## monoclinic hafnium(IV) oxide (No. 14), complex of La on the Hf site and an O-site vacancy, oxygen site having 3 hafnium neighbours, mean distance 2.08 Å, excess of spin-up over spin-down worth 1 μB at charge +2 and 0 μB at charge +1
DD-r2SCAN results
remark: from an extrapolated curve; such values missed their lab check
Franck–Condon energy EFC in final charge state +2, from the ground-state geometry of initial charge state +1: 1.09 eV
Huang–Rhys factor in charge state +2, starting from the geometry of charge state +1: 36